Simulation summary

Formula & Symmetry & Case & Method & Result \\
\hline
β-Ga2O3 & C2/m & Hf on Ga's site next to Zn on Ga's site, charge +1, spin 1/2, on the Ga site with 4 O at a mean 1.84 Å and the Ga site with 6 O at a mean 2.00 Å, about C1 symmetry & PBEsol on HSE06 geometries & integrated spin density summed over all Ga sites -0.01 electrons; integrated spin density summed over all Hf sites 0.00 electrons; integrated spin density summed over all O sites 1.00 electrons; integrated spin density summed over all Zn sites 0.01 electrons \\
wurtzite GaN & P63mc & Mn on Ga's site next to S on N's site, charge 0, spin 5/2, about Cs symmetry & HSE06 & integrated spin density summed over all Ga sites 0.12 electrons; integrated spin density summed over all Mn sites 4.51 electrons; integrated spin density summed over all N sites 0.29 electrons; integrated spin density summed over all S sites 0.07 electrons \\
MgO & - & Ti$_\text{Mg}$–Ga$_\text{Mg}$ pair, charge -1, S = 1, approximately C2v symmetry & HSE06 & integrated spin density summed over all Ga sites -0.01 electrons; integrated spin density summed over all Mg sites 0.08 electrons; integrated spin density summed over all O sites 0.24 electrons; integrated spin density summed over all Ti sites 1.69 electrons \\
α-quartz SiO$_{2}$ & - & Sn$_\text{Si}$–Ga$_\text{Si}$ pair, q = 0, S = 1/2, approximately C1 symmetry & DD-PBE0 on HSE06 geometries & integrated spin density summed over all Ga sites -0.01 electrons; integrated spin density summed over all O sites 1.02 electrons; integrated spin density summed over all Si sites 0.00 electrons; integrated spin density summed over all Sn sites -0.01 electrons \\
GaP & - & V$_\text{Ga}$–Te$_\text{P}$ pair, Q = -1, S = 1/2, point group ~Cs & r²SCAN on HSE06 geometries & integrated spin density summed over all Ga sites 0.07 electrons; integrated spin density summed over all P sites 0.92 electrons; integrated spin density summed over all Te sites 0.01 electrons \\